DFT results

Ti2CuAl5 (Cmmm) / GGA-PBEsol / bulk modulus 120 GPa